First-principles data

Ni3 W1 Zn2 (P4/mmm, #123), (110) slab, 5.6 Å film by MACE-MPA-0 (machine-learned potential) => surface energy 1.94 J/m2
Al1 Mg1 Ni2 (Fm3̄m, #225), (110) slab, 6.2 Å film by mBEEF => density of states N(E) averaged over approximately EF ± 0.2 eV 0.571 states/eV per atom